ScTiFeCo [#216] by DFT (r2SCAN) → average volume per atom 14.1 Å³/atom